{"formula": "zinc-blende CdTe", "sg": "F-43m, cubic", "case": "(110)-oriented surface, t_film = 13.8 Å", "xc": "HSE06@PBE", "calculated energy gap [eV]": 1.93, "expt.": "bulk CdTe (β, F-43m): band gap 1.44 eV (300 K)"}